{"formula": "tetragonal Ag2GaAlS4", "sg": "I-4", "xc": "r2SCANh+D4", "calculated smallest valence-to-conduction band gap at the same k-point [eV]": 2.647}
{"formula": "trigonal MgZn5O6", "sg": "P31m", "case": "under biaxial strain of -2.25% in the (0001) plane, other dimensions fixed", "xc": "GGA-PBE", "average electron effective mass [mₑ]": 0.20}
{"formula": "rhombohedral Al5P4As", "sg": "R3m", "xc": "GGA-PBE", "ρ [g/cc]": 2.593, "average nearest-neighbor distance ⟨dNN⟩ [Å]": 2.391, "cell length a [Å]": 3.924, "c-axis length [Å]": 48.07, "⟨d⟩ from the Al site to its 4 NNs [Å]": 2.404}
{"formula": "NaInB2C2", "sg": "P-3m1", "xc": "LAK", "density of states within about 0.2 eV of the Fermi energy [states/eV per atom]": 0.178}
{"formula": "orthorhombic CoNiF4", "sg": "Cmmm", "case": "biaxially strained by +3.6% in the (001) plane", "xc": "GGA-PBEsol", "magnetization M [μB per atom]": 0.17}
{"formula": "rhombohedral Mg3CdSnSiO8", "sg": "R3m", "xc": "PBE0", "calculated smallest valence-to-conduction band gap at the same k-point [eV]": 4.347}
{"formula": "orthorhombic GeSi2O6", "sg": "C222", "case": "under uniaxial strain of +2% in the [100] direction, other dimensions fixed", "xc": "GGA-PBE", "average nearest-neighbor distance ⟨dNN⟩ [Å]": 1.656}
{"formula": "Hf3SiO8", "sg": "Cmmm", "case": "Pmmm order", "xc": "GGA-PBEsol", "formation energy from the elements [eV per atom]": -3.33}
{"formula": "Mo4S7Se", "sg": "Pm", "xc": "PET-OMAD-S+D3(BJ) (machine-learned potential)", "formation energy from the elements [eV per atom]": -1.04}
{"formula": "rhombohedral ScAlN2", "sg": "R-3m", "xc": "AM05", "V/N [Å³/atom]": 9.7}
{"formula": "trigonal Al4Se3S", "sg": "P3m1", "case": "biaxially strained by +2.4% in the (0001) plane", "xc": "PBE+D3(BJ)", "V/N [Å³/atom]": 24.6}
{"formula": "monoclinic GaAlB2N4", "sg": "Cm", "case": "biaxially strained by -2% in the (100) plane", "xc": "DFT-LDA", "average electron effective mass [mₑ]": 0.58}
{"formula": "cubic HgBr", "sg": "Fm-3m", "xc": "PET-OMAD-S (machine-learned potential)", "remark": "doubtful: it includes the strain energy of another functional's geometry", "energy relative to the I4/mmm phase [meV/atom]": 238.0}
{"formula": "trigonal MoSTe", "sg": "P-3m1", "xc": "GW (G0W0 from LDA)", "calculated Eg [eV]": 0.57}
{"formula": "HfMoPb2S4", "sg": "P-6m2", "case": "+3% uniaxial strain along [1-100]", "xc": "rev-vdW-DF2", "density of states within about 0.2 eV of the Fermi energy [states/eV per atom]": 0.580, "strain energy [meV/atom]": 6.655, "uniaxial stress (tension positive) [GPa]": 2.985}
{"formula": "tetragonal ScIrSi3", "sg": "I4mm", "xc": "MACE-MPA-0 (machine-learned potential)", "bulk modulus B [GPa]": 136}
{"formula": "hexagonal SrNi9As2P3", "sg": "P63/mmc", "xc": "GGA-PBE", "largest on-site spin moment [Bohr magnetons]": 0.000}
{"formula": "cubic ZnAl", "sg": "Pm-3m", "xc": "DFT-LDA", "remark": "doubtful: it includes the strain energy of another functional's geometry", "energy relative to the Cm phase [meV/atom]": 103.1}
{"formula": "monoclinic Cd4Bi6ICl", "sg": "C2", "xc": "PET-OMat-S (machine-learned potential)", "Hill shear modulus [GPa]": 5.05, "E_VRH [GPa]": 13.61, "Poisson's ratio (Voigt–Reuss–Hill average)": 0.348, "aggregate compressional wave velocity VP [km s⁻¹]": 1.772, "transverse sound velocity vt of the polycrystalline aggregate [km s⁻¹]": 0.855, "Debye characteristic temperature from elastic data [K]": 85.57}
{"formula": "cubic TiNbCl6", "sg": "Fm-3m", "case": "under 4 GPa pressure", "xc": "GGA-PBEsol", "V/N [Å³/atom]": 25.4}
{"formula": "AuAgIn", "sg": "P63/mmc", "xc": "SevenNet-0 (machine-learned potential)", "remark": "without LO-TO splitting", "highest phonon wavenumber at q = 0 (without LO–TO splitting) [1/cm]": 152}
{"formula": "orthorhombic TiZr2O6", "sg": "Immm", "case": "under 4 GPa pressure", "xc": "GGA-PBEsol", "cell length a [Å]": 3.524, "lattice constant b [Å]": 4.955, "c-axis length [Å]": 10.44, "ρ [g/cc]": 5.943, "average nearest-neighbor distance ⟨dNN⟩ [Å]": 2.105, "⟨d⟩ from the Ti site to its 8 NNs [Å]": 2.100}
{"formula": "hexagonal-diamond Ge", "sg": "P63/mmc", "case": "+2.4% uniaxial strain along [11-20]", "xc": "GGA-PBEsol", "lowest zone-center optical phonon frequency (negative if imaginary) [1/cm]": 48.59}
{"formula": "hexagonal ScZn2Se3F", "sg": "P-6m2", "case": "under 8 GPa pressure", "xc": "GGA-PBEsol", "V/N [Å³/atom]": 15.9}